Within PBE+D3(BJ), monoclinic WNbTe4 in Cm is found to have a volume of 24.5 Å³/atom.
Within r2SCAN+rVV10, the (100) facet of tetragonal CoThSi3 in I4mm (8.3 Å film) is found to have a surface energy of 1.61 J/m2.
Within rVV10, a 2D form of triclinic InBiI2Br4 in P1 (1 layer) is found to have an ionization energy of 6.79 eV.
Bi substituting for Nb in a sheet of niobium diselenide (25% Bi) was studied in DFT (PBE) (remark: doubtful), where its density of states within about 0.4 eV of the Fermi level equals 0.530 states/eV per atom.
trigonal WRe2O9 in P-3m1 was studied in DFT (r2SCAN), where its volume equals 13.4 Å³/atom.
polar orthorhombic zirconium dioxide was studied in hybrid DFT (HSE06), where its calculated band gap equals 5.46 eV. Measurements on ZrO2 (phase not stated) find a band gap of 5.8 eV (gate oxide).
Within DFT (r2SCAN), Ga substituting for Sc in rhombohedral In2ScYN4 in R-3m (1 in 4) is found to have a lattice constant a of 3.326 Å, a lattice constant c of 31.80 Å, a mean distance from the doped site to its 6 nearest neighbours of 2.245 Å and a change in volume per atom of -0.729 %.
The (110) surface of Rb3BrI2 in P4/mmm (12.1 Å film) was studied in HSE06@PBE, where its calculated band gap equals 4.32 eV.
Within DFT (PBE), Hf substituting for Ti (next to 4 Li and 8 Ti) in tetragonal LiAgTi2 in P4mm (12.5% Hf) is found to have a density of states within about 0.4 eV of the Fermi level of 0.624 states/eV per atom.
Within DFT (PBEsol), Sn substituting for Sb (site 2 of 2) in monoclinic Al4AsPSb2 in Pm (1 in 8) (remark: doubtful) is found to have a net spin moment of the cell of 0.000 μB and a largest spin moment on one atom of 0.000 μB.
Within DFT (PBEsol), a 2D form of lead selenite is found to have a calculated band gap of 3.70 eV.
Within DFT (PBEsol), the (110) facet of B2 iron monoaluminide (10.2 Å film) (remark: doubtful: it includes the strain energy of another functional's geometry) is found to have a surface energy of 2.28 J/m2.
A (11-20) film of ScAlN2 (about 9 Å thick ({110} on the underlying cubic axes), with In for the outermost Al) was studied in hybrid DFT (HSE06), where its calculated smallest direct gap equals 1.544 eV.
Within WC, Sb substituting for Si in zinc-blende Si0.5Ge0.5 in F-43m (1 in 16) is found to have a calculated widest gap near the Fermi level of 0.477 eV and a calculated gap between filled and empty levels of 0.000 eV. Experimentally, Si0.5Ge0.5 (alloy, amorphous) has an optical gap of 1.43 eV (film, hydrogenated a-Si,Ge:H, about 50 at.% Ge, magnetron sputtered, Tauc plot).
orthorhombic ordered Sn0.25Ge0.75O2 in Pmmm was studied in hybrid DFT (HSE06), where its calculated band gap equals 2.94 eV.
Within DFT (PBEsol), a neutral Cd-on-Zn antisite (site 2 of 2) in Cd5Zn2SSe6 in R3m (42-atom cell, from the pure elements) is found to have a formation energy of 0.05 eV.
Within HSE06@PBE, the (001) facet of monoclinic PdPtSe4 in P21/c (11.8 Å film) is found to have an electron affinity of 4.43 eV.
orthorhombic ordered Ge0.5Sn0.5O2 in Cmmm was studied in DFT (PBEsol), where its lattice constant a equals 6.449 Å, its lattice constant b equals 6.561 Å, its lattice constant c equals 3.061 Å, its density equals 6.548 g/cm³, its mean distance to the nearest neighbour equals 1.928 Å and its shortest distance between two atoms equals 1.881 Å.
The (001) facet of δ′-dititanium nitride (8.8 Å film) was studied in PET-OMat-S (machine-learned potential), where its surface energy equals 1.85 J/m2.
The neutral N vacancy (site 5 of 8) in monoclinic GeSi2N4 in Pm (28-atom cell) was studied in DFT (PBE), where its mean outward shift of the defect site's first shell of neighbours equals -0.051 Å and its largest shift of a host atom equals 0.106 Å.
Within RPBE, Ni3Sn in P63/mmc (remark: doubtful: it includes the strain energy of another functional's geometry) is found to have a formation energy of -0.13 eV/atom. In the lab, it shows a formation enthalpy of -99.6 kJ/mol (LT, 298 K, nominal composition Ni0.74Sn0.26, tin solution calorimetry).
Within DFT-LDA, Mo substituting for Ta in cubic TaRuBa2O6 in Fm-3m (1 in 4) (remark: doubtful: it includes the strain energy of another functional's geometry) is found to have a substitution energy of 2.94 eV.
Within DFT-LDA, orthorhombic Ni4CoSi10 in Immm (remark: doubtful: the average over energy may be far from the value at the Fermi level itself, and can even change the other way) is found to have a density of states within about 0.4 eV of the Fermi level of 0.238 states/eV per atom.
Within DFT (PBE), the (010) surface of TaMo in Cmmm (14.0 Å film) is found to have a surface energy of 2.53 J/m2.
Within DFT (PBEsol), OsSi in R3 (under +1% of biaxial strain in the (111) plane) is found to have a lattice constant a of 6.774 Å and a lattice constant c of 8.186 Å.
Within DFT (PBE), rhombohedral Hg2PBr in R3m is found to have a density of states within about 0.2 eV of the Fermi level of 0.126 states/eV per atom.
A neutral S-on-Cd antisite in α-CdSO4 in Pmn21 (24-atom cell) was studied in DFT (PBEsol) (remark: doubtful), where its largest spin moment on one atom equals 0.480 μB.
Fe substituting for Mn in rutile-type manganese difluoride (1 in 8) was studied in DFT (PBE), where its net spin moment of the cell equals 1 μB and its largest spin moment on one atom equals 4.571 μB.
Within DFT-LDA, the (110) surface of CuInTe2 in I-42d (8.7 Å film) is found to have an electron affinity of 4.11 eV.
Within DFT (PBEsol), M-type lutetium tantalate is found to have a lattice constant a of 6.883 Å, a lattice constant b of 10.79 Å and a lattice constant c of 5.017 Å.
Within LAK, Sc substituting for Ti (site 1 of 2) in BaSrTi2O6 in Cm (1 in 6) is found to have a calculated widest gap near the Fermi level of 2.722 eV and a calculated gap between filled and empty levels of 0.000 eV. As measured, Ba0.5Sr0.5TiO3 (alloy, Pm-3m) has an optical gap of 3.96 eV (film).
A 2D form of 4H-tin(IV) sulfide (1 layer) was studied in MACE-MPA-0+D3(BJ) (machine-learned potential), where its cleavage energy equals 0.38 J/m2.